Calculated properties

compound, symmetry, system, theory, result, measured
Ca4AgTiN2, No. 38, -, r²SCAN, DOS within ~0.2 eV of E_F 0.314 states/eV per atom; spin polarization ratio near the Fermi energy -10.20 %; largest local magnetic moment (spin contribution) 1.739 Bohr magnetons, -
NaInS2, No. 166, -, HSE06@PBE, calculated band gap E_g 2.77 eV, band gap 2.3 eV
Co3CuNi4, No. 8, ε_biax = -1.5% in the (001) plane, MACE-MPA-0 (machine-learned potential), mean atomic volume 10.8 Å³ per atom, -
NpF4, I41/amd, -, r²SCAN, magnetic moment 0.60 μ_B/atom, -
1T-HfTe2, No. 164, +0.75% [1-100]/[11-20] shear strain, LDA, DOS within ~0.2 eV of E_F 0.303 states/eV per atom; ⟨v_F⟩ 5.574 10⁵ m/s; elastic strain energy 0.179 meV per atom; shear stress component 0.272 GPa, -
LiLuNiGe, No. 216, -, EV93, direction-averaged hole mass m_h (harmonic mean) 0.282 m_e, -
MgZnLa2Ge2, No. 71, lattice fixed to that of MgZnLa2Sn2, r²SCAN, mean distance to the closest neighbouring atom 3.143 Å; Ge-site bond length averaged over the 9 nearest neighbours 3.191 Å, -
Mg2P2O7, No. 14, -, r²SCAN0, calculated band gap E_g 8.80 eV, -
ZrSiC2, Pmm2, -, GGA-PBEsol, formation energy from the elements 0.36 eV per atom, -
MoRu6, No. 12, -, r²SCAN, DOS within ~0.2 eV of E_F 1.038 states/eV per atom, -
Ca3In2O6, No. 139, 3 GPa, r²SCAN+D4, mean atomic volume 14.0 Å³ per atom, -
Fe2Pt3Ni3, Cm, -, HSE, calculated band gap E_g 0.00 eV, -